First-principles data

β-ZrF4(100) decorated with a single ZrF4 unit, reaction Zr(acac)* + F* + Hacac(g) → Zr(acac)2* + HF(g) at the added Zr atom (originally bonded to 6 F), 1.54 nm² cell by ωB97M-V//r²SCAN+rVV10 (remark: not checked against measurements) => ligand-uptake reaction energy -0.62 eV
the gas-phase dissociation PCl2(NEtMe)⁺ → PCl(NEtMe)⁺ + Cl by ωB97M-V//ωB97X-D3(BJ) (remark: not checked against measurements; the ion is at best metastable) => dissociation energy at 0 K 1.48 eV
amorphous InGaZnO4 (a-InGaZnO4), O atom (bonded to 1 In, 2 Ga and 1 Zn; 2.58 Å from the defect) at an O vacancy holding two H (charge +2; as one H on metal and a hydroxyl; the missing O was bonded to 1 In, 1 Ga and 1 Zn; nearest metals Zn at 1.9 Å, Ga at 2.0 Å, In at 2.5 Å, Ga at 2.7 Å and Ga at 3.1 Å) by DFT-r2SCAN (remark: such values missed their lab check; a learned potential made the glass; the sign means little, as η is near 1) => ¹⁷O NMR quadrupolar coupling parameter C_Q -3.68 MHz, quadrupolar asymmetry parameter η_Q 0.96
Ru(acac)2(CO) adsorbed on Al-terminated RuAl(100), acac: acetylacetonate by r²SCAN+rVV10//rev-vdW-DF2 (remark: the same calculation in rev-vdW-DF2 missed its lab check; some starts fell apart, so it may be short-lived) => reaction energy to form it from solid ruthenium and gaseous CH4, H2O and H2 8.99 eV
bare Mo(110), reaction Si(OH)(OtBu)3 → C12H27O4Si* + H* (by O-H scission; Si(OH)(OtBu)3 = tris(tert-butoxy)(hydroxy)silane), 1.12 nm² cell by rev-vdW-DF2//r²SCAN+rVV10 (remark: not checked against measurements) => annealed-surface reaction energy, separated reactants to adsorbed products -3.15 eV
gaseous Mo(cod), name: (1,5-cyclooctadiene)molybdenum by r²SCAN-D4//ωB97X-D3(BJ) (remark: the singlet is spin-contaminated, so the true gap is probably about twice this) => singlet–triplet splitting ΔE_ST (singlet minus triplet, no ZPE) 0.34 eV
gaseous Mo(CO)2(PF3), name: dicarbonyl(trifluorophosphine)molybdenum by ωB97M-V without VV10//ωB97X-D3(BJ) => total dipole moment 6.26 D
amorphous ZrF4, reaction Zr(acac)* + F* + Hacac(g) → Zr(acac)2* + HF(g) at a top Zr atom (originally bonded to 6 F), 1.39 nm² cell by RPBE//r²SCAN+rVV10 (remark: not checked against measurements; a state may be metastable; crowded by its periodic images; one site of one small amorphous model) => ligand-uptake reaction energy 1.06 eV